Crystal & Symmetry & Case & Method & Remark & Result \\
\hline
sapphire (Al2O3) & - & aluminum-site rhodium, charge state -3, total spin 1/2, approximate point group C1 & r²SCAN on HSE06 geometries & this charge is never the stable one & sum of Al atomic spin populations -0.01 electrons; sum of O atomic spin populations 0.17 electrons; sum of Rh atomic spin populations 0.84 electrons \\
wurtzite AlN & P63mc & Zr on Al's site next to interstitial N, charge +1, spin 1/2, about C1 symmetry & DD-PBE0 on HSE06 geometries & - & sum of Al atomic spin populations 0.07 electrons; sum of N atomic spin populations 0.95 electrons; sum of Zr atomic spin populations -0.01 electrons \\